Computed values

## covellite CuS (P63/mmc)
LDA results
near-Fermi-level density of states (DOS, window half-width ≈ 0.4 eV): 0.331 states/eV per atom